Computed values

spinel CdCr<sub>2</sub>O<sub>4</sub> in Fd-3m; PBE+U; highest zone-centre mode frequency (LO/TO splitting included) 646 1/cm
anatase TiO2 in I41/amd; RPBE; highest zone-centre mode frequency (LO/TO splitting included) 793 1/cm
rock-salt NaF; revPBE+D3; highest zone-centre mode frequency (LO/TO splitting included) 407 1/cm; longitudinal optical phonon frequency at the Γ point 407 1/cm [lab value: zone-centre LO phonon = 422 cm⁻¹ (single crystal)]
antimonselite (Sb<sub>2</sub>Se<sub>3</sub>); PBEsol, harmonic, on the crystal relaxed again in that; highest zone-centre mode frequency (LO/TO splitting included) 215 1/cm
zircon-type ErPO<sub>4</sub>; GGA-PBEsol; highest zone-centre mode frequency (LO/TO splitting included) 1167 1/cm
rock-salt CoO in Fm-3m; BLYP (remark: the same as without the splitting, since it is a metal in BLYP); highest zone-centre mode frequency (LO/TO splitting included) 324 1/cm [lab value: zone-centre LO phonon = 520 cm⁻¹ (rock-salt, neutron scattering)]
orthorhombic WTe<sub>2</sub> in Pmn2<sub>1</sub>; optB86b-vdW (remark: the same as without the splitting, since it is a metal in optB86b-vdW); highest zone-centre mode frequency (LO/TO splitting included) 232 1/cm
AlB2-type MgB<sub>2</sub> in P6/mmm; r2SCAN+D4 (remark: the same as without the splitting, since it is a metal in r²SCAN+D4); highest zone-centre mode frequency (LO/TO splitting included) 714 1/cm